* Nb3SeS3 (space group P63/m): r2SCAN+rVV10 crystal density 5.31 g cm⁻³, E_compound − E_competing phases 42 meV/atom, atomisation energy per atom 5.81 eV per atom, total DOS at the Fermi energy 0.43 per eV per atom
* zinc-blende InP (space group F-43m): r2SCAN crystal density 4.70 g cm⁻³, atomisation energy per atom 3.27 eV per atom; vs experiment: density 4787 kg/m³ (cubic -43m), cohesive energy 3.36 eV per atom (zincblende)
* BaAuSb (space group P63/mmc): r2SCAN crystal density 8.07 g cm⁻³, E_compound − E_competing phases -127 meV/atom, atomisation energy per atom 3.73 eV per atom, total DOS at the Fermi energy 0.03 per eV per atom
* HfSe (space group P4/nmm): r2SCAN crystal density 10.51 g cm⁻³, E_compound − E_competing phases 153 meV/atom, atomisation energy per atom 5.62 eV per atom, total DOS at the Fermi energy 0.53 per eV per atom
* ordered ZnTe0.5S0.5 (space group Cm): r2SCAN crystal density 5.08 g cm⁻³, E_compound − E_competing phases 50 meV/atom, atomisation energy per atom 2.77 eV per atom
* Ag2SnTe3 (space group Cc): r2SCAN+rVV10 crystal density 6.04 g cm⁻³, E_compound − E_competing phases 38 meV/atom, atomisation energy per atom 3.01 eV per atom
* monoclinic FeGe: r2SCAN crystal density 7.52 g cm⁻³, E_compound − E_competing phases 79 meV/atom, atomisation energy per atom 4.24 eV per atom, total DOS at the Fermi energy 0.45 per eV per atom
* Ca13Nb3Si8O36 (space group P1): r2SCAN crystal density 3.41 g cm⁻³, E_compound − E_competing phases 12 meV/atom, atomisation energy per atom 6.35 eV per atom
* Nd3S2I5 (space group Pnma): r2SCAN+rVV10 crystal density 5.79 g cm⁻³, E_compound − E_competing phases 32 meV/atom
* perite PbBiO2Cl: r2SCAN+rVV10 crystal density 8.34 g cm⁻³, E_compound − E_competing phases -71 meV/atom, atomisation energy per atom 4.03 eV per atom; vs experiment: density 8.24 g/cm³ (perite, X-ray cell)
* Hg2Cd2ZnTe5 (space group I-4m2): r2SCAN+rVV10 crystal density 6.61 g cm⁻³, E_compound − E_competing phases 11 meV/atom, atomisation energy per atom 2.18 eV per atom
* Y12Ni6Bi (space group Im-3): r2SCAN crystal density 5.79 g cm⁻³, E_compound − E_competing phases -8 meV/atom, atomisation energy per atom 4.58 eV per atom, total DOS at the Fermi energy 0.87 per eV per atom
* KPt2Se3 (space group R-3m): r2SCAN+rVV10 crystal density 7.41 g cm⁻³, E_compound − E_competing phases -35 meV/atom, atomisation energy per atom 4.26 eV per atom
* SrCuSb (space group P63/mmc): r2SCAN crystal density 5.79 g cm⁻³, E_compound − E_competing phases -55 meV/atom, atomisation energy per atom 3.58 eV per atom
* MgHg2CdTe4 (space group I-42m): r2SCAN+rVV10 crystal density 6.34 g cm⁻³, E_compound − E_competing phases 11 meV/atom, atomisation energy per atom 2.29 eV per atom
* DyRh3B (space group Pm-3m): r2SCAN crystal density 11.04 g cm⁻³, E_compound − E_competing phases -52 meV/atom, total DOS at the Fermi energy 0.60 per eV per atom